First-principles data

With r²SCAN-L, we obtain for AlAg5Zn2 (I4/mmm) (remark: doubtful: the k-mesh, or the interpolation on it, may be too coarse) a density of states within about 0.2 eV of the Fermi level of 0.231 states/eV per atom. With optB86b-vdW, we obtain for TiW₂S₆ (P6̄m2) a density of states within about 0.2 eV of the Fermi level of 0.191 states/eV per atom. With TASK, we obtain for GaCoFe (P3m1) a density of states within about 0.2 eV of the Fermi level of 0.711 states/eV per atom, a spin polarisation near the Fermi level of -52.31 % and a largest spin moment on one atom of 2.875 μB. Calculations on Ag₆MnTi (P4/mmm) with DFT (r2SCAN) yield a density of states within about 0.2 eV of the Fermi level of 0.629 states/eV per atom, a spin polarisation near the Fermi level of 21.27 % and a largest spin moment on one atom of 4.364 μB. With DFT (LDA), we obtain for HgCu4S5 (I-4) a density of states within about 0.2 eV of the Fermi level of 0.731 states/eV per atom. Calculations on Fe₂Si (P3̄m1) (+1.6% strain along [0001], no Poisson relaxation) with DFT (r2SCAN) (remark: doubtful) yield a density of states within about 0.2 eV of the Fermi level of 0.359 states/eV per atom, a spin polarisation near the Fermi level of 59.30 % and a largest spin moment on one atom of 2.773 μB. With DFT (r2SCAN), we obtain for GaNi₃Pd₄ (I4/mmm) a density of states within about 0.2 eV of the Fermi level of 0.993 states/eV per atom, a spin polarisation near the Fermi level of -79.97 % and a largest spin moment on one atom of 0.917 μB. Calculations on Sn₄Cu₂La₃ (C2/m) (biaxially strained by +2% in the (100) plane) with HISS yield a density of states within about 0.2 eV of the Fermi level of 0.298 states/eV per atom, an energy relative to the unstrained cell of 10.35 meV/atom and a mean in-plane stress, positive in tension of 2.993 GPa. Calculations on InPt₆Pd₂ (Imm2) with DFT-PBEsol yield a density of states within about 0.2 eV of the Fermi level of 1.029 states/eV per atom. Calculations on NbMo2S3Se3 (P3m1) with HSE12 yield a density of states within about 0.2 eV of the Fermi level of 0.165 states/eV per atom. Calculations on NiCoLa₂C (P4/mmm) with DFT (r2SCAN) yield a density of states within about 0.2 eV of the Fermi level of 0.546 states/eV per atom, a shear modulus (Hill average) of 34.91 GPa, a Young's modulus (Hill average) of 93.54 GPa, an elastic constant C11 of 172.4 GPa, an elastic constant C12 of 59.92 GPa and an elastic constant C13 of 29.52 GPa. With LDA+SOC, we obtain for Ru₃Mo₂W₃ (Pm) a density of states within about 0.2 eV of the Fermi level of 1.022 states/eV per atom. Calculations on HfMnPtRh (F-43m) with PBEsol+SOC yield a density of states within about 0.2 eV of the Fermi level of 0.791 states/eV per atom, a largest spin moment on one atom of 3.838 μB and a largest orbital moment on one atom, in size of 0.028 μB. With TM, we obtain for Pt2CuAl (P4/mmm) a density of states within about 0.2 eV of the Fermi level of 0.187 states/eV per atom and a mean Fermi velocity of 6.090 10⁵ m/s. With r²SCAN+D3(BJ), we obtain for V₂CAs₂ (R3̄m) (+1.5% (0001) biaxial strain, out-of-plane dimension fixed) (remark: doubtful: the average over energy may be far from the value at the Fermi level itself, and can even change the other way) a density of states within about 0.2 eV of the Fermi level of 0.597 states/eV per atom. Calculations on Ga₂CuV (P4/mmm) with DFT-PBEsol yield a density of states within about 0.2 eV of the Fermi level of 0.353 states/eV per atom, a mean Fermi velocity of 4.166 10⁵ m/s, a shear modulus (Hill average) of 81.11 GPa, a Young's modulus (Hill average) of 206.4 GPa, an elastic constant C11 of 242.8 GPa and an elastic constant C12 of 99.70 GPa.